First-principles data

r²SCAN gives an O atom (bonded to 2 In and 1 Ga at 1.80 to 2.11 Å) in In-Ga-Zn oxide (amorphous, 4:1:1 metal atomic ratio) (defect-free, quenched sample 5) (remark: such values missed their lab check; a learned potential made the glass) a C_Q (e²qQ/h) of ¹⁷O of 5.45 MHz and a η (EFG) of 0.32.
r²SCAN gives a freestanding 2.99 nm thick membrane with (0001) surface orientation, made of Al3Cu2 (P-3m1, #164) (30 atomic layers, both faces Al-terminated and cut 0.95 Å above the next Cu layer) (remark: this method missed its lab check on elements' work functions; magnetic here, unlike the bulk, perhaps spuriously) a work function Φ of 4.35 eV.
HSE predicts that a Ni dopant on an Y site in β-yttrium fluoride (remark: this charge state isn't settled) has a shortest Ni–F bond length, q = +3 of 1.73 Å, a Ni displacement from the ideal lattice site, charge state +3 of 0.68 Å, a shortest Ni–F bond length, q = +2 of 1.75 Å, a Ni displacement from the ideal lattice site, charge state +2 of 0.66 Å, a shortest Ni–F bond length, q = +1 of 1.80 Å and a Ni displacement from the ideal lattice site, charge state +1 of 0.64 Å.
harmonic transition-state theory on RPBE//rev-vdW-DF2 predicts that CHC(CF3)(O)O* → CF3C(O)O* + CH* on Ir(100) has a log10 of the forward rate constant in s⁻¹ at 200 °C of 9.1, a log10 of the forward rate constant in s⁻¹ at 300 °C of 9.9, a log10 of the forward rate constant in s⁻¹ at 400 °C of 10.5 and a lg(k_rev/s⁻¹) at 300 °C, site-normalised, unit coverages of -5.0.